Simulation summary

GaIn3PAs3 (No. 156) by MACE-MPA-0+D3(BJ) (machine-learned potential) → volume per atom 26.6 Å³/atom
Ba2FeCoO6 (Fm-3m) by MACE-MPA-0 (machine-learned potential) → min. optical phonon freq. at Γ (imag. as negative) -272.1 cm⁻¹
Sc2Fe6N (No. 123) by PET-OMat-S (machine-learned potential) → Hill shear modulus 53.23 GPa, isotropic Young's modulus in the Voigt–Reuss–Hill (VRH) scheme 139.9 GPa, C11 204.8 GPa, C12 70.64 GPa, C13 99.60 GPa, C33 180.0 GPa
NiCe (No. 63) by MACE-MPA-0 (machine-learned potential) (remark: doubtful: it relaxed to a cell whose proportions differ from the given one's by over 8%) → formation energy per atom -0.31 eV per atom; vs observed: formation enthalpy = -0.314 eV/atom (298 K, high temperature calorimetry)